Calculated properties

r²SCAN+rVV10 gives a surface Ti atom (bonded to 5 O, and to Cl of the adsorbate; 0.6 Å below the adsorbate-free surface's top heavy atom) beside reacted SiCl4 (split into Cl3Si (on O and Ti) and Cl (on Ti)) on clean anatase TiO2(101) (at a coverage of 0.86/nm²) (remark: other products may be lower) a Ti-O bond length (min) of 1.88 Å, a longest Ti–O bond of 2.22 Å and a Ti(surface)-Cl(adsorbate) bond distance of 2.25 Å.